Simulation summary

Mo (Im-3m) (in shear on (110) along [1-10], other stresses relaxed) was studied in DFT-r2SCAN, where its Mo–Mo distance for the most elongated Mo–Mo neighbor pair under 15.8% shear strain equals 3.423 Å, its Mo–Mo distance for the most elongated Mo–Mo neighbor pair under 17.5% shear strain equals 3.455 Å, its Mo–Mo distance for the most elongated Mo–Mo neighbor pair under 18.4% shear strain equals 3.470 Å, its Mo–Mo distance for the most elongated Mo–Mo neighbor pair under 19.2% shear strain equals 3.487 Å and its Mo–Mo distance for the most elongated Mo–Mo neighbor pair under 21% shear strain equals 3.522 Å.